ordered NaBr0.25Cl0.75 (Pm-3m)
functional: SCAN
remark: doubtful: it includes the strain energy of another functional's geometry
formation energy: -2.05 eV atom⁻¹

SnAg2MgTe4 (I-42m)
functional: SevenNet-l3i5 (machine-learned potential)
formation energy: -0.34 eV atom⁻¹

Cu3Ru2 (I4/mmm)
functional: DFT-PBEsol
formation energy: 0.31 eV atom⁻¹

MgCd4Te5 (R3m)
functional: hybrid DFT (HSE06)
formation energy: -0.69 eV atom⁻¹

Al2Y6C (Fm-3m)
functional: DFT (r2SCAN)
formation energy: -0.42 eV atom⁻¹

CuInLa2Si2 (P-6m2)
functional: hybrid DFT (HSE06)
formation energy: -0.62 eV atom⁻¹

ScAuFr2Br2Cl4 (I4/mmm)
functional: PET-MAD-S 1.6 (machine-learned potential)
formation energy: -1.90 eV atom⁻¹

cotunnite-type zirconium oxide (Pnma)
functional: r2SCAN+D3(BJ)
remark: doubtful: it includes the strain energy of another functional's geometry
formation energy: -3.71 eV atom⁻¹
expt.: ZrO2 (phase not stated): formation enthalpy = -1090 kJ/mol (298 K)

fluorite-type lanthanum dihydride
functional: DFT-PBEsol
formation energy: -0.67 eV atom⁻¹
expt.: formation enthalpy = -190 kJ/mol

MoNbSSe3 (P3m1)
functional: r2SCAN+rVV10
formation energy: -0.91 eV atom⁻¹

WZrTiN3 (P-6)
functional: AM05
remark: doubtful: it includes the strain energy of another functional's geometry
formation energy: -1.18 eV atom⁻¹

Sc3BrCl2I6 (Cm)
functional: rVV10
formation energy: -1.61 eV atom⁻¹